Task: estimate the r²SCAN+rVV10 result for Al5Sb3Se3 (space group Pmm2).
Answer: second-order elastic constant C44 20.9 GPa, second-order elastic constant C55 30.3 GPa and second-order elastic constant C66 10.9 GPa